We ran r2SCAN+rVV10 on the PbTe3 (110) surface (P4/mmm) and found that its surface formation energy is 0.33 J/m^2.

When the SnSb2 (100) surface (Cmmm) is calculated with r2SCAN+rVV10, the surface formation energy is 0.53 J/m^2.

We ran r2SCAN meta-GGA on the TlBa2NbO6 (10-14) surface (R-3m) (remark: perhaps lowered by a distortion) and found that its surface formation energy is 0.79 J/m^2.

We ran r2SCAN+D4 on the PNS (012) surface (P212121) and found that its surface formation energy is 0.76 J/m^2.

We ran r2SCAN+rVV10 on the (210) surface of VTcTe (F-43m) and found that its surface formation energy is 1.89 J/m^2.

When the (211) surface of Ra2BiO4 (I4/mmm) is calculated with r2SCAN meta-GGA, the surface formation energy is 0.56 J/m^2.

We ran r2SCAN meta-GGA on the (110) surface of SrAu2Sn2 (P4/nmm) and found that its surface formation energy is 0.68 J/m^2.

When the Cu3Mg4Hg4Ga3Te14 (170) surface (C222) is calculated with r2SCAN meta-GGA, the surface formation energy is 0.31 J/m^2.

When the (201) surface plane of SeO2 (selenium dioxide) (P41212) is calculated with r2SCAN+rVV10 (remark: perhaps lowered by a distortion), the surface formation energy is 0.28 J/m^2.

We ran r2SCAN+rVV10 on the ZrNb5 (10-10) surface (P-3m1) and found that its surface formation energy is 2.58 J/m^2.

When the HfV4O12 (101) surface (Pbcn) is calculated with r2SCAN meta-GGA (remark: perhaps lowered by a distortion), the surface formation energy is 0.50 J/m^2.

When the RbTlGa2Te3 (010) surface (P2/m) is calculated with r2SCAN+rVV10, the surface formation energy is 0.34 J/m^2.

We ran r2SCAN+rVV10 on the (11-2) surface of Tb4FeCr3O12 (P-1) and found that its surface formation energy is 1.86 J/m^2.

We ran r2SCAN meta-GGA on the AlGe2Si2As (11-23) surface (P3m1) (remark: may be polar) and found that its surface formation energy is 1.34 J/m^2.

We ran r2SCAN meta-GGA on the Cs2NaAs3O9 (11-20) surface (R3) and found that its surface formation energy is 0.20 J/m^2.

When the (001) surface of Cu3GeS4 (I-42m) is calculated with r2SCAN+rVV10, the surface formation energy is 0.81 J/m^2.